La2Ir3CuGa4 (P-4m2) by optPBE-vdW -> DOS within ~0.2 eV of EF 0.713 states/eV per atom
ordered ReSSe0.5Te0.5, sheet by DFT-LDA -> DOS within ~0.2 eV of EF 0.315 states/eV per atom
Ir3PtAl4 (P2/m) by GGA-PBEsol -> DOS within ~0.2 eV of EF 0.346 states/eV per atom
Cu3Co2Mo3 (R32) by MS1 (remark: doubtful: a missing or small moment may come from starting with too little spin, or none) -> DOS within ~0.2 eV of EF 0.972 states/eV per atom